Computed values

crystal, symmetry, method, remark, theoretical band gap of the surface at the semilocal level [eV]
triclinic Al2Be3ZnAg2Te8, P1, a search for surface states (r2SCAN+rVV10), may differ on a face or cut of like energy, 2.11